## C14 Nb2Co3Si
r2SCAN meta-GGA results
bulk modulus: 211 GPa

## cubic copper disulfide (Pa-3, No. 205)
r2SCAN meta-GGA results
quadrupole coupling size (S): 29.9 MHz
highest NQR line (S): 14.9 MHz

## Zr3Rh2In3 (P-62m)
r2SCAN meta-GGA results
reflectance (450 nm): 51 %
reflectance (550 nm): 56 %
reflectance (633 nm): 57 %
reflectance (650 nm): 58 %

## tetragonal Tl2MgSnS4 (I-42m, No. 121), Sn-119 Moessbauer spectrometry
r2SCAN+rVV10 results
isomer shift against CaSnO3 or SnO2 (Sn): 1.31 mm/s
quadrupole splitting (Sn): 0.41 mm/s
field gradient Vzz (Sn): -4.92 ×10²¹ V/m²
field gradient's asymmetry (Sn): 0.00

## La2Zr3Zn2 (R3m)
r2SCAN meta-GGA results
plasma frequency: 1.88 eV
rms Fermi velocity: 2.37 ×10⁵ m/s
resistivity times mean free path: 36.0 ×10⁻¹⁶ Ω m²
lowest plasma frequency: 1.15 eV
highest plasma frequency: 2.16 eV
resistivity times mean free path along best axis: 27.8 ×10⁻¹⁶ Ω m²

## monoclinic Sc6ZnP2Se3 (C2/m, No. 12)
r2SCAN meta-GGA results
elastic constant (C46): -13.7 GPa

## laurionite-type barium hydroxide iodide
r2SCAN+rVV10 results
hole mass (along a): 1.3 m_e
hole mass (along b): 1.9 m_e
hole mass (along c): 2.7 m_e

## orthorhombic Tl2PtBr2Cl2 (Pmm2, No. 25)
r2SCAN+rVV10 results
elastic constant (C11): 28.2 GPa
elastic constant (C12): 14.7 GPa
elastic constant (C13): 14.8 GPa
elastic constant (C22): 35.3 GPa
elastic constant (C23): 8.1 GPa
elastic constant (C33): 34.1 GPa